Task: estimate the transition-state theory on HSE06-D3(BJ)//r2SCAN+rVV10 result for the reaction O-Fe(iPr-amd)* + H2O + H2O → O-Fe(OH)* + HiPr-amd + H2O (co-reactant's ligand exchange; following O-H* + Fe(iPr-amd)2 → O-Fe(iPr-amd)* + HiPr-amd; the grafted Fe is bonded to one O and one OH of the surface; iPr-amd = N,N'-diisopropylacetamidinato) on low-cristobalite SiO2(101) with 4.9 single silanol groups per square nanometre (slab model with a 1.63 nm² lateral cell) (remark: r2SCAN+rVV10 missed its lab check on barriers; the products lie above the transition state).
Answer: log10 of the rate constant of crossing the barrier in s⁻¹ (from the adsorbed state, 100 °C) 10.0, log10 of the rate constant of crossing the barrier in s⁻¹ (from the adsorbed state, 200 °C) 10.3, log10 of the rate constant of crossing the barrier in s⁻¹ (from the adsorbed state, 300 °C) 10.6 and log10 of the rate constant of crossing the barrier in s⁻¹ (from the adsorbed state, 400 °C) 10.8